{"formula": "tetragonal TiRh", "xc": "r2SCAN", "width of the hyperbolic energy window [eV]": 0.00, "CIELAB chroma C*ab": 6, "CIE L*": 75, "CIELAB red–green component": 6, "CIELAB yellow-blue coordinate b*": -1, "minimum principal-axis plasma energy ħω_p,min [eV]": 4.88}